Calculated properties

Q: What does DD-r²SCAN give for interstitial Pt in alpha-quartz SiO2 (P3221) (in its lowest form at each charge) (remark: not checked against measurements)?
A: The relaxation volume at charge +2, Fermi level at the top of the valence band is 12.3 Å3, the defect relaxation volume in charge state +2 at E$_F$ = E$_{CBM}$ is 53.6 Å3, the biaxial strain coefficient of the formation energy ((001) plane, tensile strain positive) in charge state +2, Fermi energy at the valence-band maximum is -70 meV/%, the lowest slope of formation energy vs. tensile strain among defect orientations, uniaxial stress along [100], charge +2, Fermi level at the valence band maximum is -73 meV/% and the upper limit over orientations of the formation energy vs. tensile strain slope, uniaxial stress along [100], charge +2, Fermi energy at the valence band edge is -7 meV/%.

Task: estimate the DFT-r2SCAN result for a freestanding 1.3 nm (0001) film of tantalum(III) nitride (P$\bar{6}$m2, No. 187) (9 atomic planes, both outermost planes Ta, [1$\bar{1}$00] transport at 300 K) (remark: not checked against measurements; magnetic here, unlike the bulk, perhaps spuriously; functionals differ widely on its moments; another spin state competes).
Answer: width-normalised Sharvin conductance G$_{Sh}$/W 6.25 G₀/nm, area-specific ballistic conductance G$_{bal}$/A 0.373 ×10¹⁵ S/m², ballistic conductance per area normalized to the bulk value 10.4, σ/σ$_{bulk}$ (same constant τ) 10.4 and ratio of majority-spin to total ballistic conductance 19 %

Q: What does DFT-r2SCAN give for polar orthorhombic (Pca21) ZrO2 with Gd on 6.25% of the cation sites and compensating vacancies on 1.56% of the O sites (stress-free, one quasi-random Zr30Gd2O63 cell) (remark: not checked against measurements)?
A: The unit-cell dimension a is 5.292 Å, the b lattice parameter is 5.099 Å and the unit-cell dimension along the c axis is 5.137 Å.

Task: estimate the r²SCAN+rVV10 result for a single N$_2$ molecule on a suspended graphene membrane with one hydrogen-passivated pore (six atoms of one ring removed, 6 edge sites, one H per site) (remark: r2SCAN+rVV10 missed its lab check on the few such cases measured).
Answer: saddle-point energy for passage through the sheet, referenced to the gas phase 1.83 eV, adsorption energy E$_{ads}$ in the physisorbed state (negative when bound) -0.156 eV and permeation barrier from the physisorbed state 1.99 eV

Task: estimate the harmonic transition-state theory on optB88-vdW//rev-vdW-DF2 result for the reaction Mo(CH2CHCH2)Cp(CO)2* → Mo(CH2CHCH2)Cp(CO)* + CO* on Mo(110) precovered with 4.6 H per nm² (1.75 nm² cell) (remark: the same calculation in rev-vdW-DF2 missed its lab check on clean surfaces' barriers; may be too fast, as any rise to the separated fragments isn't counted).
Answer: common logarithm of the reaction probability per surface collision from the gas phase at 300 °C, layer blocking not included 0.0

Q: What does r²SCAN+rVV10//rev-vdW-DF2 give for the loss of one H atom from adsorbed CH$_3$C(CH$_3$)NH to the Co/Si-terminated CoSi(100) surface, leaving CH$_3$C(CH$_3$)N* and H* (remark: not checked against measurements; the slab's lower magnetic state isn't used)?
A: The reaction energy for separately adsorbed reactants and products is 0.20 eV.

Task: estimate the DD-RSH-CAM result for a Zn-on-Si substitution in 4H-carborundum (2b site, CN = 4 (C), d$_{avg}$ = 1.89 Å) (remark: a charge may not be stable).
Answer: (0/1+) level relative to the valence band maximum 0.44 eV, donor ionization energy (0/1+) 2.90 eV, acceptor ionization energy (1−/0) 0.92 eV, (1−/0) level's depth below the conduction band minimum 2.42 eV, (2−/1−) level relative to the valence band maximum 1.40 eV and (2−/1−) level's depth below the conduction band minimum 1.93 eV

Task: estimate the DFT-r2SCAN result for Cl at the Mo(110)/TaN(0001) coincidence interface with N-terminated WC-type TaN (1.05 nm² of interface per solute atom, surface cell ratio 15:14, relative rotation 0.4°, residual TaN strain 1.4% / -0.7%) (remark: not checked against measurements; an idealized interface, with no sites tried inside the TaN; the fracture surfaces are metastable; the host has moments that may be an artifact).
Answer: solute free-surface segregation energy, TaN fracture surface vs bulk Mo substitutional site (negative if favourable) -6.88 eV